DFT results

α-aluminum(III) oxide (No. 167), interstitial Cu (Cuᵢ), charge state +1, free-carrier scattering neglected, defect concentration 1 × 10²⁰ cm⁻³, directionally averaged; PBEsol (partly with r2SCAN force constants) + T-matrix and Boltzmann transport (remark: the same calculation in r2SCAN missed its lab check on dopants that give free carriers; the defect's scattering is probably a little low; rough, as an atom is too loosely held to be harmonic); lattice thermal conductivity κL at 200 K 48.4 W m-1 K-1; lattice thermal conductivity κL at 400 K 21.2 W m-1 K-1; lattice thermal conductivity κL at 600 K 14.3 W m-1 K-1
gaseous SiH(NHtBu)2⁺, singlet, cation of: bis(tert-butylamido)hydridosilicon; ωB97X-D3(BJ); zero-point energy correction 7.894 eV
clean TiN(100), tricarbonyl(trimethylenemethane)ruthenium adsorbed on a full inhibitor layer of bis(dimethylamino)dimethylsilane (bound by SiMe2(NMe2)2 → SiC4H12N* + C2H6N*; 1.1 per nm²), less one molecule per cell,, 1.78 nm² supercell; optB88-vdW//r2SCAN+rVV10 (remark: not checked against measurements; its electronic state is in doubt; the adsorbed precursor has a lower state, perhaps behind a barrier); molecular adsorption energy, E(surface + molecule) − E(surface) − E(molecule) -0.96 eV
pristine Cu(100), ordered monolayer of the thiol C8H18S (R-SH → RS* + ½ H2, R = octyl), grafting density 5.26 molecules/nm², 2 per simulation cell; r2SCAN+rVV10 on rev-vdW-DF2 geometries (remark: this kind of calculation missed its lab check; without the metal adatoms that real thiolates bind; such changes were mostly too negative); work function change upon coating -1.80 eV
amorphous In-Ga-Zn oxide (In:Ga:Zn = 3:1:1), O vacancy (charge +1; the missing O was bonded to 2 In and 1 Zn; nearest metals In at 1.5 Å, In at 2.5 Å, Zn at 2.7 Å, Ga at 3.2 Å and In at 3.5 Å); LAK on r2SCAN geometries (remark: not checked against measurements; a learned potential made the glass; this form is never the stable one in HSE06); standard deviation of the full EPR spectrum due to In, Ga and H hyperfine splittings 698.8 mT; standard deviation σ of the entire In, Ga and H hyperfine pattern in ESR after removing the nucleus with the largest contribution 12.5 mT; spin PR (fraction of the ~170-atom supercell) 0.027
SiO₂ on (001) silicon (model 2), O atom (bonded to 2 Si at 1.62 to 1.64 Å with an angle of 145°; 4.3 Å from the defect's centre; 0.9 Å into the amorphous SiO2 from the interface) at an O vacancy (charge 0; 0.9 Å into the Si from the interface) in a stack; r2SCAN ΔSCF on HSE06 geometries (remark: atoms' shifts narrowly missed their lab check; one small model of the interface); O 1s core-level shift (CLS) referenced to the same atom in the defect-free cell 0.03 eV
H_i near the SiO₂/Si-strained Si₀.₇₅Ge₀.₂₅(001) interface, Si₀.₇₅Ge₀.₂₅, 0.9 Å from interface 2, bonding to Si: 2 at charge +1, 1 at charge -1; r2SCAN (remark: one site in one model; a metastable level in HSE06; the same calculation in HSE06 missed its lab check); (+1/0) charge transition level above the VBM of Si₀.₇₅Ge₀.₂₅ 0.47 eV; (0/-1) charge transition level above the VBM of Si₀.₇₅Ge₀.₂₅ 0.24 eV
atomic H on the Al-terminated RuAl(100) surface, 1.4 H atoms/nm², most stable site; r2SCAN+rVV10 on rescaled rev-vdW-DF2 geometries (remark: the same calculation in rev-vdW-DF2 missed its lab check on pure metals); chemisorption energy of hydrogen (reference: 0.5 H₂ gas, exothermic negative) -0.21 eV
Br on Se's site in free-standing monolayer 2H-MoSe2; HSE06 (remark: a lower bound, as the guest's own compounds aren't counted; not checked against measurements); E_form (neutral, Mo-rich, solid Br reservoir) 0.30 eV; E_form (neutral, Se-rich, solid Br reservoir) 1.46 eV
Pca2_1 ZrO₂:(Al,Ga) with 6.25% Al and 6.25% Ga on the cation sublattice and 3.12% charge-compensating V_O on the O sublattice, zero stress, single Zr₂₈Al₂Ga₂O₆₂ SQS, homogeneous polarization switching via Pbcm, O ions crossing the cation planes; r2SCAN+rVV10 (remark: not checked against measurements; the polar phase is strongly distorted; includes an atom's hop to another site); polarization switching barrier 139.3 meV per formula unit; E_reversed − E_initial (dopants fixed in place) 24.5 meV per formula unit; Ps = ΔP/2 along the c axis 78.6 μC/cm2
first transition state in the aqueous cleavage of the Si-O bond of Si(CH3)3-OSiH3 (a cluster model of a low-k organosilicate) by F⁻, 3 further explicit waters, etchant at 1 mol/L, associative path; at this point: Si-F forms; ωB97M-V/SMD//B3LYP-D4; WBI(Si–O_leaving) 0.55; IAO partial charge of the central Si 1.54 e; intrinsic atomic orbital (IAO) charge of the departing oxygen -1.02 e; forming-bond Si–F Wiberg index 0.18
gas-phase reaction AlH2(iPr-amd) → AlH(CH3CH(CH3)NC(CH2)NCH(CH3)CH3) + H2, iPr-amd: N,N'-diisopropylacetamidinate; r2SCAN+rVV10//PBE0-D3(BJ) (remark: the same calculation in ωB97M-V missed its lab check on main-group barriers); activation enthalpy of an individual reaction step at 298 K 194.5 kJ mol⁻¹
extra Mo atom in amorphous fluorosilicate glass (SiOF) with 7% F, EF at midgap; r2SCAN (remark: not checked against measurements; the glass is a bond-switching model); equilibrium charge state 1 e
gaseous Nb(NtBu)Br2, name: dibromo(tert-butylimido)niobium; B2GP-PLYP-D3(BJ)//ωB97X-D3(BJ) (remark: not checked against measurements); VIE 7.71 eV; adiabatic ionisation energy 7.28 eV; E(neutral) − E(anion) with both at the neutral equilibrium geometry 1.33 eV; adiabatic electron affinity 1.62 eV; E(neutral) − E(anion) at the anion's equilibrium geometry 1.84 eV
amorphous SiO₂ (densified), reaction Si-O + HF → Si-F + H-O of one molecule with one Si-O bond, minimum encountered when sampling such bonds; r2SCAN+rVV10 (remark: barely checked against measurements; the glass is a bond-switching model; probably about 0.2 eV too low, to judge by coupled cluster on molecules); transition-state energy relative to the gas-phase molecule and pristine glass 0.24 eV
elementary step SiHCH₂CHCH₂* → SiCH₂CHCH₂* + H* at the Co/Si-terminated (110) surface of CoSi₂; RPBE//rev-vdW-DF2 (remark: the surface itself rearranges; the saddle has no imaginary mode on a rigid slab); activation barrier relative to the adsorbed reactant 0.36 eV